Computed values

Q: What does LC-ωPBE-D3(BJ)/SMD//B3LYP-D4 give for the Si-Si bond-breaking attack of OH⁻(aq) on the SiH2(SiH3)-SiH3 cluster model of silicon (associative pathway, 3 additional explicit waters, etchant concentration 1 mol/L) (remark: this method missed its lab check; in ωB97M-V/SMD it lies below a neighboring minimum, so is no barrier from that side)?
A: The ΔG(TS3, H transfer) vs. separated reactants at 25 °C is 53.8 kJ mol⁻¹.

Task: estimate the r2SCAN-D4/SMD//B3LYP-D4 result for the aqueous cleavage of the Si-N bond of Si(NH2)2F-NHSiH3 (a cluster model of silicon nitride) by NH2OH (by its O) (3 further explicit waters, etchant at 1 mol/L, associative path) (remark: this method missed its lab check; in ωB97M-V/SMD it lies below a neighboring minimum, so is no barrier from that side).
Answer: ΔG(TS3, H transfer) vs. separated reactants at 25 °C 13.0 kJ mol⁻¹, ΔG‡ of TS4 (H transfer) measured from the separated reactants at 25 °C -13.8 kJ mol⁻¹, Gibbs energy of the sixth transition state relative to the separated reactants (H transfer, 25 °C) -3.5 kJ/mol and Gibbs energy of the seventh transition state relative to the separated reactants (H transfer, 25 °C) -2.6 kJ/mol

Task: estimate the r2SCAN-D4/SMD//B3LYP-D4 result for the aqueous cleavage of the Si-O bond of SiF-O at a corner of the cage Si4O6, whose other corners bear H (a cluster model of SiO2) by HF2⁻ (associative pathway, 3 additional explicit waters, etchant concentration 1 mol/L) (remark: this method missed its lab check; in ωB97M-V/SMD it lies below a neighboring minimum, so is no barrier from that side).
Answer: G(TS3, Si-O breaking + H transfer) − G(separated reactants) at 25 °C -52.3 kJ mol⁻¹

Q: What does ωB97M-V/C-PCM//B3LYP-D4 give for the reaction of HF with Si(OH)2F–OSiH3 (model compound for SiO2) that cleaves the Si–O linkage in aqueous solution (no further explicit waters, etchant at 1 mol/L, associative path) (remark: this method missed its lab check; in ωB97M-V/SMD it lies below a neighboring minimum, so is no barrier from that side; the vibrations don't confirm a saddle)?
A: The G(TS3, Si-O breaking) − ΣG(isolated reactants) at 25 °C is 22.9 kJ mol⁻¹.

Task: estimate the r2SCAN-D4/SMD//B3LYP-D4 result for the aqueous cleavage of the Si-N bond of Si(NH2)(OH)2-NH2 (a cluster model of silicon nitride) by F⁻ (3 further explicit waters, etchant at 1 mol/L, associative path) (remark: this method missed its lab check; in ωB97M-V/SMD it lies below a neighboring minimum, so is no barrier from that side).
Answer: ΔG(TS3, H transfer) vs. separated reactants at 25 °C 16.3 kJ mol⁻¹

Q: What does PBE0-D3(BJ)/SMD//B3LYP-D4 give for the aqueous cleavage of the Y-O bond of Y(OH)2(H2O)-OSi(OH)3 (a cluster model of a silicate of Y) by H3PO4 (3 further explicit waters, etchant at 1 mol/L, a path on which the metal first binds the new group) (remark: this method missed its lab check; in ωB97M-V/SMD it lies below a neighboring minimum, so is no barrier from that side; includes the metal's uptake of water; the metal may hold too few waters; forms with a further bridge, which can be much lower, were left out)?
A: The G(TS3, Y-O breaking) − ΣG(isolated reactants) at 25 °C is -96.2 kJ mol⁻¹.

Task: estimate the PBE0-D3(BJ)/SMD//B3LYP-D4 result for the reaction of HF with Si(OSiH3)(OH)2–OH (model compound for SiO2) that cleaves the Si–O linkage in aqueous solution (associative pathway, 3 additional explicit waters, etchant concentration 1 mol/L) (remark: this method missed its lab check).
Answer: G(TS3, Si-O breaking) − ΣG(isolated reactants) at 25 °C 33.8 kJ mol⁻¹ and relative free energy of the product complex (PC) at 25 °C, with the sum of the isolated reactants set to zero -7.6 kJ mol⁻¹

Q: What does PBE0-D3(BJ)/SMD//B3LYP-D4 give for the aqueous cleavage of the Ti-N bond of Ti(OH)3-NHTi(OH)3 (a cluster model of the oxidised surface of a nitride of Ti) by NH2OH (by its O) (3 further explicit waters, etchant at 1 mol/L, a path on which the metal first binds the new group) (remark: this method missed its lab check; no saddle was found, so a constrained structure stands in for it; includes the metal's uptake of water; the metal may hold too few waters; forms with a further bridge, which can be much lower, were left out)?
A: The G(TS3, Ti-N breaking) − ΣG(isolated reactants) at 25 °C is -3.8 kJ mol⁻¹.

Q: What does r2SCAN-D4/SMD//B3LYP-D4 give for the aqueous cleavage of the Si-Si bond of SiH2-SiH2 in the ring SiH2(SiH2)3 (a cluster model of amorphous silicon) by F⁻ (associative pathway, 3 additional explicit waters, etchant concentration 1 mol/L) (remark: this method missed its lab check; no saddle was found, so a constrained structure stands in for it)?
A: The G(TS3, Si-O forming) − G(separated reactants) at 25 °C is 42.0 kJ mol⁻¹.

Q: What does LC-ωPBE-D3(BJ)/SMD//B3LYP-D4 give for the aqueous cleavage of the Si-Si bond of SiH2-SiH2 in the ring SiH2(SiH2)4 (a cluster model of amorphous silicon) by HF2⁻ (3 further explicit waters, etchant at 1 mol/L, associative path) (remark: this method missed its lab check; no saddle was found, so a constrained structure stands in for it)?
A: The free energy of TS3 with respect to the isolated reactants at 25 °C for Si–F bond formation with 2 hydrogen transfers is 104.4 kJ mol⁻¹.

Task: estimate the ωB97M-V/C-PCM//B3LYP-D4 result for the aqueous cleavage of the Si-Si bond of Si(OSiH3)3-SiH3 (a cluster model of silicon under its native oxide) by OH⁻ (3 further explicit waters, etchant at 1 mol/L, associative path) (remark: this method missed its lab check; in ωB97M-V/SMD it lies below a neighboring minimum, so is no barrier from that side).
Answer: ΔG(TS3, H transfer) vs. separated reactants at 25 °C -22.7 kJ mol⁻¹

Q: What does PBE0-D3(BJ)/SMD//B3LYP-D4 give for the cleavage of the Ge–Ge bond in Ge(GeH3)(OH)2-GeH3 (Ge cluster model) by H3PO4 in aqueous solution (associative pathway, 3 additional explicit waters, etchant concentration 1 mol/L) (remark: this method missed its lab check; in ωB97M-V/SMD it lies below a neighboring minimum, so is no barrier from that side)?
A: The free energy of the third transition state (2 hydrogen transfers) relative to the isolated reactants at 25 °C is 109.6 kJ mol⁻¹.

Q: What does PBE0-D3(BJ)/SMD//B3LYP-D4 give for HF2⁻ attack on SiH3-OH in aqueous solution with Si–O bond cleavage (associative pathway, 3 additional explicit waters, etchant concentration 1 mol/L) (remark: this method missed its lab check; no saddle was found, so a constrained structure stands in for it)?
A: The G(TS3, Si-O breaking) − ΣG(isolated reactants) at 25 °C is 31.3 kJ mol⁻¹.

Task: estimate the LC-ωPBE-D3(BJ)/SMD//B3LYP-D4 result for the aqueous oxidation of the Ge-S bond of GeH2(OH)-SGeH3 (a cluster model of GeS2) by H2O2 (3 further explicit waters, etchant at 1 mol/L, multistep oxidation) (remark: this method missed its lab check; no saddle was found, so a constrained structure stands in for it).
Answer: G(TS3, Ge-O forming) − G(separated reactants) at 25 °C -95.3 kJ mol⁻¹

Task: estimate the ωB97M-V/C-PCM//B3LYP-D4 result for Si–N bond rupture upon H3PO4 attack on the silicon nitride model compound Si(NH2)F2-NHSiH3 in aqueous media (associative pathway, 3 additional explicit waters, etchant concentration 1 mol/L) (remark: this method missed its lab check; in ωB97M-V/SMD it lies below a neighboring minimum, so is no barrier from that side).
Answer: ΔG(TS3, H transfer) vs. separated reactants at 25 °C -18.6 kJ mol⁻¹ and Gibbs energy ΔG of the 2-fold H-transfer transition state TS4 referenced to the separate reactants at 25 °C -42.7 kJ mol⁻¹

Q: What does PBE0-D3(BJ)/SMD//B3LYP-D4 give for the combined attack of H3PO4 and H3O⁺ on a Si(OSiH3)(OH)2-OSiH3 cluster representing SiO2 with Si–O bond rupture in aqueous medium (associative reaction path, 1 M etchant as a preformed complex, 3 added explicit waters) (remark: this method missed its lab check; in ωB97M-V/SMD it lies below a neighboring minimum, so is no barrier from that side)?
A: The G(TS3, Si-O breaking) − ΣG(isolated reactants) at 25 °C is 63.5 kJ mol⁻¹.